Compound	Symmetry	Case	Functional	Remark	Result
In2GeTe	I-42d	(110) facet, 4.5 Å thick layer	HSE06	-	computed band-gap energy 1.78 eV
SrBaSi	Pnma	-	HSE06	-	formation energy per atom -0.41 eV per atom
AlGa4N3P2	C2	-	HSE06	-	computed largest eigenvalue gap in the neighborhood of the Fermi level 2.385 eV; computed gap between the highest occupied and lowest unoccupied levels 2.385 eV
Al4InPt3Ca2	P-4m2	Zn_In defect, 1/4 substitution	HSE06	-	average DOS within approximately ±0.4 eV of the Fermi level 0.393 states/eV per atom
Ag2Ra2LiNaAs4	C222	-	PBEsol	-	V/N 23.6 Å^3/atom
LuRa2SbO6	Fm-3m	neutral O_i defect, 30-atom simulation cell	r2SCANh	doubtful	computed largest eigenvalue gap in the neighborhood of the Fermi level 2.337 eV
AgSc4Mg	P4/mmm	(110) facet, 9.2 Å thick layer	r2SCAN	-	workfunction 3.15 eV
niobium diboride (NbB2)	P-3m1	O_B defect, 1/36 substitution	PBEsol	-	substitution energy E_sub 1.07 eV
MgCd2Hg2Te5	Cm	Sb substituting for Cd (site 2 of 2), 1 in 6	HSE06	doubtful	computed largest eigenvalue gap in the neighborhood of the Fermi level 0.830 eV; net spin magnetization integrated over the cell 0.500 μB; maximum site-projected spin moment 0.194 μB
GaY2Ge2	C2/m	-	HSEsol	-	computed band-gap energy 0.00 eV
MgZr3Ti2	P4/mmm	neutral Zr-on-Mg antisite, 24-atom cell	PBEsol	-	average DOS within approximately ±0.4 eV of the Fermi level 1.263 states/eV per atom
Sc2Rh4InAl	P4/mmm	-	BEEF-vdW	-	V/N 16.1 Å^3/atom